First-principles data

We ran rev-vdW-DF2 on monoclinic Hf4N8Zr3 (C2/m, #12) and found that its electronic DOS in a window of about ±0.4 eV centered on the Fermi energy is 0.202 states/eV per atom.
We ran HSE06 hybrid DFT on tetragonal ordered Hf0.4Zr0.6N (001) (I4/mmm, #139) (11.3 Å film) and found that its calculated energy band gap is 0.00 eV.
When V substituting for Mo (next to 4 Mo and 4 Nb) in Nb2WMo4 (R3m) (1 in 16) is calculated with r2SCAN+rVV10, the electronic DOS in a window of about ±0.4 eV centered on the Fermi energy is 0.515 states/eV per atom.
When trigonal BaNb2O8Zr (P-3m1, #164) is calculated with DFT (PBEsol), the volume per atom is 17.9 Å^3/atom.
When tetragonal ordered Ta0.5Nb0.5C (100) (P4/nmm, #129) (6.3 Å film) is calculated with r2SCAN+SOC, the electronic DOS in a window of about ±0.2 eV centered on the Fermi energy is 0.418 states/eV per atom.
We ran HSE06 hybrid DFT on the point defect B_C (site 3 of 3) in triclinic C3Cu2S3 (P-1, #2) (1 in 12) and found that its electronic DOS in a window of about ±0.4 eV centered on the Fermi energy is 0.162 states/eV per atom.
When hexagonal Al3AuRh2Zr3 (10-10) (P-62m, #189) (18.8 Å film) is calculated with r2SCAN+SOC, the work function φ is 3.89 eV.
When a neutral Au-on-Ga antisite in Y4AuGaO (P21/m) (28-atom cell, from the pure elements) is calculated with optB88-vdW (remark: doubtful: it includes the strain energy of another functional's geometry), the E_f is -0.47 eV.
We ran optB88-vdW on the point defect Al_Nb (7-fold site) in tetragonal Nb5Te4 (I4/m, #87) (10% Al) and found that its electronic DOS in a window of about ±0.4 eV centered on the Fermi energy is 0.470 states/eV per atom.
When the point defect V_Mg^× (site 2 of 2) in monoclinic Hg5Mg2Te7 (Cm, #8) (42-atom cell, from the pure elements) is calculated with LAK (remark: doubtful: it includes the strain energy of another functional's geometry), the E_f is 3.47 eV.
When monoclinic ordered Pt2Al1.5In1.5 (Cm, #8) is calculated with DFT-LDA, the electronic DOS in a window of about ±0.4 eV centered on the Fermi energy is 0.207 states/eV per atom.
We ran EAM (force field) on cubic Al12Ni (Im-3, #204) and found that its VRH shear modulus G is 25.88 GPa, its Young's modulus (Voigt–Reuss–Hill average) is 70.62 GPa, its elastic stiffness c11 is 125.0 GPa, its elastic stiffness c12 is 67.69 GPa, its elastic stiffness c44 is 24.17 GPa and its Voigt-Reuss-Hill Poisson ratio ν_VRH is 0.364.
We ran rev-vdW-DF2 on the point defect N_S in 2H-tin disulfide (P-3m1, #164) (1 in 18) and found that its ΔE_sub is 2.90 eV.
We ran HLE17 on the point defect Mn_Sc in thortveitite (scandium disilicate) (1 in 6) and found that its net magnetic moment of the simulation cell (spin only) is 3.999 Bohr magnetons and its max. atomic spin moment ms is 3.941 Bohr magnetons.
We ran DFT (PBEsol) on the point defect Sb_Se in tetragonal B2PbSe4 (I422, #97) (1 in 16) and found that its ΔE_sub is 2.17 eV.
We ran HISS on the point defect V_Si^× in tetragonal NbSi2Ti2 (P4/mbm, #127) (30-atom cell) and found that its electronic DOS in a window of about ±0.4 eV centered on the Fermi energy is 0.416 states/eV per atom.
When PuMn2Si2 (I4/mmm) is calculated with r2SCAN meta-GGA, the calculated energy band gap is 0.00 eV.
When the point defect V_Ir^× in tetragonal Ir2MgO6 (P42/mnm, #136) (36-atom cell) is calculated with optB86b-vdW, the electronic DOS in a window of about ±0.4 eV centered on the Fermi energy is 0.510 states/eV per atom.
When monoclinic PdTe5 (P2/m, #10) is calculated with r2SCAN meta-GGA, the electronic DOS in a window of about ±0.4 eV centered on the Fermi energy is 0.400 states/eV per atom.
We ran DFT (PBEsol) on a (11-20) film of SrSn2Ge2 (about 10 Å thick (on the ordered crystal's own axes)) and found that its a-axis lattice constant is 6.844 Å, its b lattice parameter is 8.289 Å, its average nearest-neighbor distance is 2.842 Å and its vertical height h between the lowest and highest atoms is 7.320 Å.
When cubic caesium hexachloroosmate (Cs2OsCl6) (Fm-3m, #225) is calculated with AM05, the electronic DOS in a window of about ±0.2 eV centered on the Fermi energy is 0.745 states/eV per atom, the DOS spin polarization near EF is -99.96 % and the max. atomic spin moment ms is 1.375 Bohr magnetons.
When the (11-20) surface of Li2PbF6 (P-31m) (5.0 Å film) is calculated with DFT-LDA, the calculated lowest direct band-gap energy E_dir is 2.591 eV.
When monoclinic ordered Cs0.4Li0.6Br (C2/m, #12) is calculated with r2SCAN meta-GGA, the formation energy from the elements is -1.97 eV per atom.
When orthorhombic C3HfSi2 (100) (Imm2, #44) (9.6 Å film) is calculated with r2SCAN meta-GGA, the electron affinity χ is 3.21 eV.